{"formula": "BaZrO3 perovskite (2 Gd_Ba + 1 Ba vacancy per 8 f.u.)", "case": "lowest arrangement found, stress-free, space group Pmm2, pseudocubic axes a ≤ b ≤ c", "xc": "PBEsol on r²SCAN+rVV10 geometries", "remark": "not checked against measurements", "average Born effective charge of Gd along the a axis [e]": 3.75, "mean gadolinium dynamical effective charge along the b axis [e]": 3.92, "average dynamical effective charge of gadolinium in the c direction [e]": 3.88, "average Born effective charge of Ba along the a axis [e]": 2.65, "mean barium dynamical effective charge along the b axis [e]": 2.73, "average dynamical effective charge of barium in the c direction [e]": 2.77}